DFT results

Crystal  Space group  System  Functional  Energy of substitution [eV]
MgLaSn$_2$  I$\bar{4}$2m, No. 121  Cd-on-Mg substitution (Cd$_\text{Mg}$), 1 out of 8  DFT (PBEsol)  0.28